Simulation summary

We ran PBEsol on r2SCAN+rVV10 geometries on the 6-cation-layer unsupported (101) slab of anatase TiO2 (space group I41/amd) (Ba-doped on Ti sites in a 2×1 cell, 1 Ba and 1 O vacancy per 39 Å² cell, bare, dopants in the outermost cation layer) (remark: not checked against measurements) and found that its solution energy (taking up rock-salt BaO and giving off rutile TiO2) is -0.555 eV per Ba and its change on doping in the vacuum-level step (face near the dopants minus far face) is -2.42 eV.